First-principles data

[GGA-PBEsol] CuInP2S6-type monolayer of CuInP2S6 at the transition state of uniform reversal with its dipole like the polar form's, the polar form is taken with its dipole pointing up, in an applied vertical field D/ε0, positive upward, atoms held fixed (remark: not checked against measurements): energy relative to its polar form at -2 V/nm = 205.28 meV per 10-atom cell, energy relative to its polar form at -1 V/nm = 211.31 meV per 10-atom cell, energy relative to its polar form at -0.4 V/nm = 214.98 meV per 10-atom cell, energy relative to its polar form at 0 V/nm = 217.44 meV per 10-atom cell, energy relative to its polar form at 0.4 V/nm = 219.93 meV per 10-atom cell, energy relative to its polar form at 1 V/nm = 223.70 meV per 10-atom cell